SrCaSi4 [I-4m2] (spin-orbit: if heavy) was studied in linear response in r²SCAN, where its λep equals 0.39.
Within linear response in r²SCAN, hexagonal In3 Rh2 Ti3 [P-62m, no. 189] is found to have a λep of 0.28.